Computed values

La4Ag3Zn in P4/mmm, #123 by DFT (r2SCAN) => density of states within about 0.4 eV of the Fermi level 0.960 states/eV per atom